Simulation summary

Crystal, Symmetry, Functional, Shear modulus [GPa], E-modulus [GPa]
Lu2Ni2O7, "Fd-3m, cubic", r2SCAN+U, 125, 316
K2GeH2, "P-1, triclinic", DFT-r2SCAN, 4, 9
ScZrV2O6, "R3, rhombohedral", DFT-r2SCAN, 84, 220
Ba3Ni2O6, R-3c, r2SCAN+U, 52, 135
Co3Ni2Pt3Cu, "C2, monoclinic", DFT-r2SCAN, 82, 217
Na12Mg8GeTe12, "Im-3, cubic", DFT-r2SCAN, 12, 30
Li3BiTe, "I4/mmm, tetragonal", r2SCAN+rVV10, 11, 30
RhAsSe, "Pbca, orthorhombic", r2SCAN+rVV10, 85, 213
half-Heusler LiMgSb, -, r2SCAN+rVV10, 30, 72
Ge3SiTe6, "R3, rhombohedral", r2SCAN+rVV10, 10, 26
TiVTc2, "P4/mmm, tetragonal", DFT-r2SCAN, 102, 269
Fe2Sn3Sb, "Fmm2, orthorhombic", DFT-r2SCAN, 43, 109
BaBi2Si3O9(TeO3), "P213, cubic", DFT-r2SCAN, 52, 125
Na4NiRuO6, "C2, monoclinic", r2SCAN+U, 62, 153
CrGeTaN4, P4122, DFT-r2SCAN, 144, 362
KCoO2, "I-42d, tetragonal", r2SCAN+U+rVV10, 30, 78